Computed values

With r2SCAN+rVV10//rev-vdW-DF2, we obtain for atomic O adsorbed on Ru(10-15) precovered with 1.2 dmbd per nm² (1.69 nm² cell, dmbd: 2,3-dimethylbutadiene) (remark: the same calculation in rev-vdW-DF2 missed its lab check on clean surfaces; the clean surface's cell may differ in width) a ΔE_ads relative to the clean surface (positive = weaker adsorption) of -0.09 eV.